Computed values

Crystal; Space group; Case; experiment; Functional; Remark; Calculated band gap [eV]
cubic Rh6Sm2BC; Fm-3m; -; -; HSE06; -; 0.00
lautite (CuAsS); -; -; -; HSE06; doubtful; 0.57
cubic NiTaSi; F-43m; -; -; HISS; -; 0.00
orthorhombic Hg2MgTe3; Cmc21; -; -; Hartree-Fock; -; 6.62
cubic InGeSb; P213; -; -; PBEsol; -; 0.00
tetragonal tantalum diarsenide; P4/nmm; -; -; HSE06; -; 0.00
rhombohedral trizirconium tetranitride; R-3m; biaxially strained by +1.6% in the (0001) plane; "unstrained Zr3N4 (cubic Th3P4 type, I-43d): band gap = 1.6 eV (direct; spectroscopy combined with theory, soft X-ray spectroscopy)"; LDA; -; 0.83
tetragonal CuNa4RbO2Se; P4/mmm; same cell size and shape as KNa4CuO2Se; -; HSE12; -; 3.06
antifluorite Mg2Ge; Fm-3m; -; band gap = 0.57 eV (0 K, indirect); HSEsol; -; 0.48
rhombohedral SnCu2Au2Sb; R3m; -; -; SG4; -; 0.00
cubic SnNiPdTi; F-43m; -; -; HSE06; -; 0.00
trigonal SnHgSe; P3m1; -; -; HSE06; -; 0.36
Y2BiO2; I4/mmm; +2.4% biaxial strain in the (100) plane; unstrained Y2BiO2 (I4/mmm): band gap = 0 eV (a metal, no gap); WC; -; 0.00
CaAg2InS4; I-42m; -; -; HSEsol; -; 0.00
Heusler InPd2Y; -; -; -; MS2; -; 0.00
tetragonal Cd4S2SeTe; I-42m; -; -; HSE06; -; 1.56
orthorhombic BiIn2SbS6; Pmn21; -; -; PBEsol+D3(BJ); -; 1.28
tetragonal sodium metagallate; I-42d; -; -; r2SCAN; -; 3.41
orthorhombic Ag4Au3; Immm; -; -; SOGGA; -; 0.00
AuI; C2/m; -; -; TASK; -; 1.81
cubic Nb2SrBaO6; Fm-3m; 5 GPa; -; r2SCAN; -; 0.00
InGaO3; Cmc21; +1.5% uniaxial strain along [100], other dimensions held; unstrained InGaO3 (β-Ga2O3 type, C2/m): band gap = 3.3 eV (approximate); HSE06+D3(BJ); -; 3.31
orthorhombic Co3MnLa2Ge4; C222; -; -; HSEsol; -; 0.00
monoclinic TiZr2HfO8; Pm; -; -; r2SCAN; -; 3.87
monoclinic Hg2Cd2Mg2TeS5; C2; uniaxial strain ∥ [010]: -3%; -; HSE06; -; 1.67
Ca2AuAl7; P4mm; -; -; HSE06; -; 0.00
MoW2RuCN; Imm2; -; -; PBEsol; -; 0.00
tetragonal KCs3S2; P-4m2; -; -; r2SCAN; -; 2.22
monoclinic Hg4CdSe3Te2; Cm; -; -; r2SCAN; -; 0.00
hexagonal ZnMg5O6; P-6m2; biaxially strained by +1% in the (11-20) plane; -; HSE06; -; 4.37
hexagonal Zn2PtRhTi2; P-6m2; -; -; HSE06; -; 0.00
tetragonal Ga5AlCo4Ir2; I4/mmm; -; -; HSE12s; -; 0.00